Calculated properties

Within r2SCAN+U, MnCaF5 (No. 15) (remark: has imaginary modes) is found to have a lowest phonon frequency ω_min (imaginary shown as negative) of -23 cm-1, a highest lattice vibrational frequency of 722 cm-1 and a zone-center wavenumber ν_LO of the highest longitudinal mode of 722 cm-1.
Within r2SCAN+U, Co3NiBaO8 (No. 166) is found to have a phonon band centre of 406 cm-1, a Debye temperature θ_D from the average phonon frequency of 779 K, a largest gap in the vibrational density of states (VDOS) of 0 cm-1, a phonon zero-point energy E_ZP of 75.5 meV per atom and a c_v at 298 K of 0.463 J/g·K.
MgGa2SnO6 (R3) was studied in r²SCAN, where its highest thickness-shear piezoelectric coupling K² equals 5.7 %, its maximum e_31,f of a clamped film equals 0.58 C/m² and its maximum energy harvesting figure of merit equals 3.2 GPa.
N-type carriers in Cs3SiF7 (No. 127) was studied in HSE06 + spin-orbit coupling, where its Seebeck coefficient (1e+18 cm⁻³ doping, 600 K) equals -479 uV/K, its Seebeck coefficient (1e+19 cm⁻³ doping, 600 K) equals -284 uV/K and its Seebeck coefficient (1e+20 cm⁻³ doping, 600 K) equals -113 uV/K.